According to DFT (r2SCAN), InGaS2 [I4/mcm] has a mean phonon frequency of 185 cm-1, a Debye temperature of the mean phonon frequency of 356 K, a widest phonon gap of 71 cm-1, a zero point energy of 34.5 meV/atom and an isochoric specific heat at 298 K of 0.368 J/(g K).
At the r²SCAN+rVV10 level, monoclinic GaBa₂AsO [P2₁/m] shows a mean phonon frequency (Ba) of 88 cm-1, a mean phonon frequency (Ga) of 147 cm-1, a mean phonon frequency (As) of 116 cm-1 and a mean phonon frequency (O) of 325 cm-1.